According to RPBE, a (001) slab of MoCrSi₂ in P2₁, #4 (4.7 Å film) (remark: doubtful) has a density of states within about 0.2 eV of the Fermi level of 0.832 states/eV per atom. According to DFT-PBE, substitutional mercury on the indium site in Sr₂Pd₂In in P-1, #2 (1 in 6) (remark: doubtful: it includes the strain energy of another functional's geometry) has a substitution energy of -0.45 eV. At the MACE-MPA-0+D3(BJ) (machine-learned potential) level, a (11-20) slab of ordered Mg₀.₅Zn₀.₅S₀.₅Se₀.₅ in P3m1, #156 (6.1 Å film) shows a surface energy of 0.57 J/m². According to RPBE, a (11-20)-oriented slab of TaN (about 9 Å thick, with W for the outermost Ta) has a work function of 4.60 eV. At the MACE-MPA-0 (machine-learned potential) level, Cl substituting for O (site 6 of 8) in HfZr2TiO8 in Pm (1 in 16) shows a substitution energy of 2.40 eV. At the r2SCAN+D3(BJ) level, a 2D sheet of CdTeMoO₆ in P-42₁m, #113 (2 layers) shows a mean distance to the nearest neighbour of 1.863 Å, a height between the outermost atoms of 16.86 Å and a mean spacing of the layers of 9.065 Å. According to DFT-PBEsol, Ru2Si in Pnma has a volume of 12.8 Å³ per atom. According to LDA+U, substitutional molybdenum on the niobium site in Li₂NbBiO₆ in R3, #146 (1 in 4) (remark: doubtful) has a net spin moment of the cell of 0.361 μB and a largest spin moment on one atom of 0.033 μB. According to DFT-PBE, a (111) slab of fcc Pd (11.2 Å film) has a density of states within about 0.2 eV of the Fermi level of 2.342 states/eV per atom. According to DFT-PBE, the (100) surface of NbMo2 in Fmmm (4.8 Å film) has a mean distance to the nearest neighbour of 2.551 Å, a distance between the film's outermost nuclei of 3.067 Å and a shortest distance between two atoms of 2.514 Å. According to DFT-PBE, a (110) slab of chalcopyrite-type ZnGeP₂ (5.8 Å film) has an electron affinity of 5.09 eV. Experiment gives ZnGeP2 (I-42d) an electron affinity of 3.58 eV. At the DFT-PBE level, SnSi₅C₆ in Pm, #6 shows a hole mass (harmonic mean over directions) of 0.575 m_e.